## a-GeSe, reaction Ge-Se + CH3OH → Ge-OCH3 + H-Se of one molecule with one Ge-Se bond, one bond selected for low E$_{TS}$, r = 2.36 Å, CN(attacked Ge) = 4 Se, CN(leaving Se) = 2 Ge, θ(Ge–Se–Ge) = 97°
transition-state theory on r2SCAN+rVV10 results
remark: not checked against measurements; a learned potential made the glass; may be several orders of magnitude too high; a higher saddle may lie on the way; no tunnelling or back reaction
base-10 logarithm of the unimolecular rate constant in s⁻¹ for reaction of the pre-reactive complex at 25 °C: -6.8
log10 of the reaction rate per bond in s⁻¹ at 25 °C, in equilibrium with the gas at 1 bar: -6.8

## cubic yttrium oxide (Ia$\bar{3}$, cubic), Al dopant on an Y site next to a Si dopant on an Y site, lowest-energy structure taken separately for each charge
HSE06 results
remark: not checked against measurements
lowest principal elastic dipole moment at charge +1 and E$_{F}$ = E$_{v}$ (positive sign: defect expands the lattice): -30.2 eV
elastic dipole P$_{mid}$ (intermediate eigenvalue, positive for outward expansion of the crystal), charge +1, E$_{F}$ = VBM: -25.5 eV
maximum eigenvalue of the elastic dipole tensor P$_{ij}$ for q = +1 and E$_{F}$ = E$_{VBM}$ (positive = expansive): -14.5 eV

## indium gallium oxide (amorphous, 1 In per 5 Ga), O atom (bonded to 1 In and 2 Ga; 3.53 Å from the defect) at interstitial H (charge -1; as a hydroxyl; nearest metals Ga at 2.3 Å, Ga at 2.7 Å, Ga at 2.7 Å, Ga at 2.7 Å and In at 2.8 Å)
LAK on r2SCAN geometries results
remark: such values missed their lab check; a learned potential made the glass; metals trap two of the electrons, and in HSE06 such forms are almost never as stable as charge +1; includes a lasting rearrangement of the glass
¹⁷O C_Q: 5.31 MHz

## monoclinic ZrO2 (P21/c), Ge on Zr's site next to La on Zr's site, charge 0, spin 1/2, about C1 symmetry, nucleus: Zr with 7 O at 2.06 to 2.21 Å, 2.18 Å from the atom with the most spin
r2SCAN on HSE06 geometries results
remark: a lower, rearranged state exists; the isotropic part is numerically unsure by about 3 MHz; the isotropic part lacks core polarization; in a test radical the isotropic part was over 25% off the all-electron value
isotropic hyperfine parameter a for zirconium-91: 6.10 MHz

## alpha-alumina, N dopant on an O site next to the O vacancy, charge +3, C2 symmetry, local vibrational mode: the only one
r²SCAN results
fraction of the mode's kinetic energy localized on the defect's N atom: 0.80
mode kinetic energy fraction on Al at 1.80 Å from the defect N atom (higher value of 2 such neighbors): 0.09
proportion of the vibrational mode's kinetic energy carried by an Al neighbour 1.80 Å away from the N of the defect (lesser share of 2 such neighbours): 0.09
vibration angle of the defect's N atom with respect to the c-axis: 1 degrees

## COOH adsorbed on Rh(111) precovered with 1.9 (Cp) per nm², 1.57 nm² cell
r2SCAN+rVV10//rev-vdW-DF2 results
remark: the same calculation in rev-vdW-DF2 missed its lab check on clean surfaces; the slab's lower magnetic state isn't used
formation energy relative to H$_{2}$O(g), CH$_{4}$(g) and H$_{2}$(g): 1.10 eV

## indium gallium oxide (amorphous, 3 In per 1 Ga), O atom (of a hydroxyl; neighbours Ga at 2.00 Å (which has 6 O), In at 2.14 Å (6 O); H at 0.979 Å; 0.98 Å from the defect) at interstitial H (charge +1; as a hydroxyl; nearest metals Ga at 2.5 Å, In at 2.5 Å, Ga at 2.7 Å, In at 2.7 Å and Ga at 3.0 Å), smeared by 1 eV, energy axis anchored to the peak position measured for ZnO
LAK with a full core hole on r2SCAN geometries results
remark: such values missed their lab check; a learned potential made the glass; includes a lasting rearrangement of the glass
O K-edge absorption threshold (taken at a cross-section of 0.25 Mb): 533.15 eV
center of mass of the O K-edge XAS spectrum between 528 and 548 eV: 539.23 eV
1st peak energy in O K-XANES (of 2 peaks): 537.6 eV
O K-edge absorption peak energy (2nd of 2 peaks): 540.3 eV

## lone Ag adatom at a step of Ir(100) whose edge runs along a close-packed row
PBEsol results
remark: the same calculation in r2SCAN+rVV10 missed its lab check on metal adatoms
E$_{ads}$ at the step foot (vs. free atom, negative = bound): -3.637 eV

## carbon (C) (Fd$\bar{3}$m, cubic), interstitial B, μ$_{tot}$(q = 0) = 1 μB, μ$_{tot}$(q = -1) = 0 μB
HISS results
remark: the same atoms are lower as another defect; may be a broken-symmetry spin state; it has rearranged away from the named sites
ΔQ (0/-1): 1.15 amu^½ Å
ΔR$_{max}$ between charge states 0 and -1: 0.17 Å

## GaAlSb$_{2}$ (P$\bar{4}$m2, tetragonal), Ti dopant on a Ga site, ordered phase of the alloy
HSE06 results
remark: spin-orbit coupling matters here, and is left out; less sure for a partly filled d or f shell; this method missed its lab check
transition level ε(0/-) measured from the VBM: 0.71 eV
transition level ε(0/-) measured down from the CBM: 0.38 eV

## α-gallium nitride, Li dopant on a Ga site next to interstitial Li, charge 0, spin 1/2, about Cs symmetry, nucleus: Li with 3 N at 1.96 to 2.05 Å, 1 Li at 2.03 Å and 4 Ga at 2.43 to 2.62 Å, part of the defect, 1.96 Å from the atom with the most spin
PBEsol on HSE06 geometries results
isotropic HFCC of ⁷Li: 2.95 MHz
axial component b of the ⁷Li hyperfine tensor (A∥ = A$_{iso}$ + 2b): 2.43 MHz
e²qQ/h for ⁷Li: -0.25 MHz
net unpaired spin inside the atomic Voronoi polyhedron: 0.017 electrons

## bare Cu(110) surface, ordered monolayer of the thiol C4H10S (R-SH → RS* + ½ H2, R = butyl), Γ = 5.58 molecules nm⁻², 1/cell
BEEF-vdW on rev-vdW-DF2 geometries results
remark: not checked against measurements; without the metal adatoms that real thiolates bind; a thicker slab binds a little more weakly
per-molecule reaction energy ΔE$_{r}$ (from the uncoated surface and gaseous reactant, ΔE$_{r}$ < 0 favorable): -1.32 eV

## β-Si3N4(0001) with 6.0 NH2 and 6.0 NH per nm², etch step (*N)2HfF2 + HF(g) + H2O(g) → (*N)HfF3 + *NH + H2O(g) (HF breaking the Hf-N back bond, with H2O as the proton's relay; once the site has reacted with 1 HF; Hf in place of the reacting Si atom; the site also has a dative bond to *NH; the site also has a dative bond to *NH2), 1.50 nm² cell
rev-vdW-DF2//r2SCAN+rVV10 results
remark: not checked against measurements; other bonds change too
reaction energy ΔE at the most favourable site found (isolated reactants to isolated products): -1.38 eV

## indium gallium oxide (amorphous, 2 In per 1 Ga), H atom (of a hydroxyl; nearest O at 0.992 and 1.80 Å; its O has In at 2.09 Å (which has 5 O), In at 2.14 Å (6 O), In at 2.55 Å (6 O)) at interstitial H (charge +1; as a hydroxyl; nearest metals In at 2.5 Å, In at 2.5 Å, In at 2.8 Å, In at 3.0 Å and In at 3.1 Å)
r²SCAN results
remark: such values missed their lab check, which had only other elements; a learned potential made the glass
²H QCC (C_Q): 0.216 MHz
η (EFG): 0.08

## Ga$_{7}$AlAs$_{8}$ (F$\bar{4}$3m, cubic), Ni dopant on an Al site, ordered phase of the alloy
HSE06 results
remark: spin-orbit coupling matters here, and is left out; less sure for a partly filled d or f shell; this method missed its lab check
transition level ε(0/-) measured from the VBM: 0.25 eV
transition level ε(0/-) measured down from the CBM: 1.23 eV

## Mo(CH$_{2}$CHCH$_{2}$)$_{4}$ adsorbed on CO-precovered Mo(110) with 9.1 CO per nm², simulation cell of 1.75 nm² in the surface plane
rev-vdW-DF2 results
remark: includes a transfer of charge that depends on the cell, and is probably overstated
maximum Mo-C bond length within the adsorbate: 2.40 Å
longest intra-adsorbate C-C bond length: 1.41 Å